Simulation summary

CuAu-ordered CuInS<sub>2</sub>
functional: vdW-DF2
shear modulus (Hill average): 21.93 GPa
Young's modulus (Hill average): 57.57 GPa
energy relative to the I-42d structure: 1.73 meV/atom
Poisson's ratio (Hill average): 0.313
longitudinal speed of sound in a polycrystal: 4.361 km/s
transverse speed of sound in a polycrystal: 2.277 km/s

potassium lithium telluride (KLiTe) (#187)
functional: SevenNet-0 (machine-learned potential)
shear modulus (Hill average): 11.33 GPa
Young's modulus (Hill average): 28.67 GPa
elastic constant C11: 41.34 GPa
elastic constant C12: 14.23 GPa
elastic constant C13: 8.05 GPa
elastic constant C33: 40.47 GPa

Na<sub>2</sub>SnGeCl<sub>6</sub> (#146)
functional: PET-MAD-S 1.6 (machine-learned potential)
shear modulus (Hill average): 3.83 GPa
Young's modulus (Hill average): 9.78 GPa
highest zone-centre vibration of the computed cell: 300.9 cm⁻¹
energy of mixing from NaGeCl3 and NaSnCl3 in the R3c structure: 1.773 meV/atom
Poisson's ratio (Hill average): 0.276
longitudinal speed of sound in a polycrystal: 2.250 km/s

SnInPSe (#156)
functional: rev-vdW-DF2
shear modulus (Hill average): 19.48 GPa
Young's modulus (Hill average): 48.35 GPa
elastic constant C11: 84.25 GPa
elastic constant C12: 21.62 GPa
elastic constant C13: 19.30 GPa
elastic constant C33: 29.04 GPa

mercury tin arsenide (HgSnAs<sub>2</sub>) (#122)
functional: PET-OMat-S (machine-learned potential)
shear modulus (Hill average): 18.89 GPa
Young's modulus (Hill average): 49.82 GPa
elastic constant C11: 60.34 GPa
elastic constant C12: 37.87 GPa
elastic constant C13: 38.38 GPa
elastic constant C33: 61.52 GPa

TiSi3O8 (C2/m)
functional: DFT-PBEsol
shear modulus (Hill average): 172.9 GPa
Young's modulus (Hill average): 428.8 GPa
Poisson's ratio (Hill average): 0.240
longitudinal speed of sound in a polycrystal: 10.91 km/s
transverse speed of sound in a polycrystal: 6.378 km/s

Rb<sub>2</sub>TeBr<sub>4</sub>I<sub>2</sub> (#87)
functional: PET-OMat-S (machine-learned potential)
shear modulus (Hill average): 3.42 GPa
Young's modulus (Hill average): 8.74 GPa
elastic constant C11: 10.95 GPa
elastic constant C12: 2.74 GPa
elastic constant C13: 4.90 GPa
elastic constant C33: 13.05 GPa

potassium thallium lead chloride (KTlPb<sub>2</sub>Cl<sub>6</sub>) (#146)
functional: DFT (LDA)
remark: doubtful: it relaxed to a cell whose proportions differ from the given one's by over 8%
shear modulus (Hill average): 2.97 GPa
Young's modulus (Hill average): 8.36 GPa
elastic constant C11: 43.19 GPa
elastic constant C12: 32.03 GPa
elastic constant C13: 15.34 GPa
elastic constant C33: 8.63 GPa

silver cadmium gallium selenide (AgCd<sub>2</sub>GaSe<sub>4</sub>) (#82)
functional: DFT-PBEsol
shear modulus (Hill average): 16.96 GPa
Young's modulus (Hill average): 46.20 GPa
elastic constant C11: 69.34 GPa
elastic constant C12: 49.09 GPa
elastic constant C13: 49.15 GPa

BSi<sub>2</sub>P (#122)
functional: DFT-PBEsol
shear modulus (Hill average): 96.72 GPa
Young's modulus (Hill average): 230.1 GPa
elastic constant C11: 221.6 GPa
elastic constant C12: 75.35 GPa
elastic constant C13: 74.53 GPa

CsLiSnBr<sub>5</sub>Cl (#1)
functional: MACE-MPA-0+D3(BJ) (machine-learned potential)
shear modulus (Hill average): 4.29 GPa
Young's modulus (Hill average): 11.33 GPa
highest zone-centre vibration of the computed cell: 273.5 cm⁻¹
energy of mixing from CsLiSnCl6 and CsLiSnBr6 in the P312 structure: 0.503 meV/atom
Poisson's ratio (Hill average): 0.320
longitudinal speed of sound in a polycrystal: 2.145 km/s

SrAg2SiTe4 (I222)
functional: PET-OMat-S (machine-learned potential)
shear modulus (Hill average): 8.94 GPa
Young's modulus (Hill average): 23.98 GPa
Poisson's ratio (Hill average): 0.341
longitudinal speed of sound in a polycrystal: 2.590 km/s
transverse speed of sound in a polycrystal: 1.272 km/s
elastic Debye temperature: 134.5 K

WTi2Pt (P4/mmm)
functional: EAM (force field)
shear modulus (Hill average): 62.94 GPa
Young's modulus (Hill average): 170.7 GPa
elastic constant C11: 320.3 GPa
elastic constant C12: 109.0 GPa
elastic constant C13: 168.7 GPa
elastic constant C33: 241.2 GPa

ZnCd<sub>3</sub>O<sub>2</sub>S<sub>2</sub> (#5)
functional: MACE-MPA-0+D3(BJ) (machine-learned potential)
shear modulus (Hill average): 18.72 GPa
Young's modulus (Hill average): 52.15 GPa
highest zone-centre vibration of the computed cell: 451.2 cm⁻¹
energy of mixing from Cd2OS and Zn2OS in the I-42d structure: -3.737 meV/atom
Poisson's ratio (Hill average): 0.393
longitudinal speed of sound in a polycrystal: 4.402 km/s

CrNi<sub>4</sub> intermetallic (#87)
functional: MEAM (force field)
shear modulus (Hill average): 79.50 GPa
Young's modulus (Hill average): 208.9 GPa
elastic constant C11: 272.0 GPa
elastic constant C12: 131.5 GPa
elastic constant C13: 157.5 GPa
elastic constant C33: 245.1 GPa

Na<sub>3</sub>ScP<sub>2</sub>O<sub>8</sub> (#12)
functional: SevenNet-0+D3(BJ) (machine-learned potential)
shear modulus (Hill average): 40.06 GPa
Young's modulus (Hill average): 102.0 GPa
Poisson's ratio (Hill average): 0.273
longitudinal speed of sound in a polycrystal: 6.471 km/s
transverse speed of sound in a polycrystal: 3.619 km/s
elastic Debye temperature: 527.0 K

lithium gallium fluoride (LiGaF<sub>4</sub>) (#65)
functional: PET-MAD-S 1.6 (machine-learned potential)
shear modulus (Hill average): 42.25 GPa
Young's modulus (Hill average): 104.9 GPa
Poisson's ratio (Hill average): 0.241
longitudinal speed of sound in a polycrystal: 5.516 km/s
transverse speed of sound in a polycrystal: 3.220 km/s
elastic Debye temperature: 487.6 K

TiSiC<sub>2</sub> (#160)
functional: PET-OMat-S (machine-learned potential)
shear modulus (Hill average): 67.42 GPa
Young's modulus (Hill average): 178.9 GPa
elastic constant C11: 315.6 GPa
elastic constant C12: 99.74 GPa
elastic constant C13: 93.00 GPa
elastic constant C33: 348.1 GPa

Ga<sub>3</sub>PAs<sub>2</sub> (#44)
functional: DFT-r2SCAN
shear modulus (Hill average): 50.92 GPa
Young's modulus (Hill average): 125.4 GPa
Poisson's ratio (Hill average): 0.231
Vickers hardness (empirical estimate): 7.689 GPa
longitudinal speed of sound in a polycrystal: 5.430 km/s

mercury zinc selenide (Hg<sub>4</sub>ZnSe<sub>5</sub>) (#160)
functional: DFT-PBEsol
shear modulus (Hill average): 15.55 GPa
Young's modulus (Hill average): 42.49 GPa
elastic constant C11: 76.30 GPa
elastic constant C12: 40.91 GPa
elastic constant C13: 38.56 GPa
elastic constant C33: 89.12 GPa

Nb<sub>4</sub>V<sub>2</sub>Cu<sub>3</sub>Au intermetallic (#38)
functional: PET-OMAD-S (machine-learned potential)
shear modulus (Hill average): 46.10 GPa
Young's modulus (Hill average): 127.0 GPa
highest zone-centre vibration of the computed cell: 278.5 cm⁻¹
energy of mixing from Nb2VAu2 and Nb2VCu2 in the I4/mmm structure: -5.494 meV/atom
Poisson's ratio (Hill average): 0.377
longitudinal speed of sound in a polycrystal: 4.925 km/s

Ti<sub>3</sub>Mo intermetallic (#129)
functional: MACE-MPA-0 (machine-learned potential)
remark: doubtful: the cell is unstable against strain in DFT
shear modulus (Hill average): 24.54 GPa
Young's modulus (Hill average): 67.63 GPa
elastic constant C11: 143.2 GPa
elastic constant C12: 64.69 GPa
elastic constant C13: 73.92 GPa
elastic constant C33: 122.4 GPa

CoPtAl<sub>2</sub> intermetallic (#26)
functional: PET-OMat-S (machine-learned potential)
shear modulus (Hill average): 52.81 GPa
Young's modulus (Hill average): 141.7 GPa
Poisson's ratio (Hill average): 0.341
longitudinal speed of sound in a polycrystal: 4.894 km/s
transverse speed of sound in a polycrystal: 2.403 km/s
elastic Debye temperature: 333.5 K

Mo<sub>2</sub>Ti<sub>3</sub>Mn intermetallic (#166)
functional: DFT-HSE06
shear modulus (Hill average): 89.06 GPa
Young's modulus (Hill average): 228.7 GPa
elastic constant C11: 290.7 GPa
elastic constant C12: 79.32 GPa
elastic constant C13: 138.3 GPa
elastic constant C33: 306.2 GPa